| Crystal | Space group | Case | Functional | Result |
|---|---|---|---|---|
| NaCuBrI | P3m1 | on the lattice of AgCuBrI | GGA-PBEsol | calculated energy band gap 1.6 eV |
| NbLu<sub>2</sub>LiO<sub>6</sub> | P2<sub>1</sub>/c, monoclinic | - | HSE | E<sub>form</sub> -3.2 eV/atom |